## triclinic CsAgPb2Cl6 (P1)
DFT-r2SCAN results
Eg (r2SCAN, no SOC): 3.25 eV

## BaS (Pm-3m)
DFT-r2SCAN results
Eg (r2SCAN, no SOC): 1.91 eV
measured: BaS (NaCl type, Fm-3m): band gap 3.81 eV (single crystal, 2 K, indirect, X conduction band to Γ valence band)

## MgAs2O4 (P42/mbc)
DFT-r2SCAN results
Eg (r2SCAN, no SOC): 3.36 eV

## triclinic C14H10O2N2Cl2 (P-1)
DFT-r2SCAN results
Eg (r2SCAN, no SOC): 3.13 eV

## monoclinic Hf2ON2 (Cc)
DFT-r2SCAN results
Eg (r2SCAN, no SOC): 2.81 eV

## scheelite-type KTcO4 (I41/a)
DFT-r2SCAN results
Eg (r2SCAN, no SOC): 3.73 eV

## triclinic (HCl)2(Br2) (P-1)
DFT-r2SCAN results
Eg (r2SCAN, no SOC): 2.58 eV

## cubic LiLuIn2F6 (Fm-3m)
DFT-r2SCAN results
Eg (r2SCAN, no SOC): 3.41 eV